Compound; Space group; Theory; Density of states N(E) averaged over approximately EF ± 0.2 eV [states/eV per atom]
LaGeAl; P6̄m2; HSE06 hybrid DFT; 0.143